{"compound": "Y3Pd2Sn3", "space_group": "#157", "system": "Co_Pd center, 1 in 6", "method": "DFT-PBEsol", "substitution energy [eV]": 1.38}
{"compound": "Pt4Cu2Al9", "space_group": "#156", "system": "Hg_Al center (site 6 of 9), 1 in 27", "method": "PET-OMat-S (machine-learned potential)", "substitution energy [eV]": 1.18}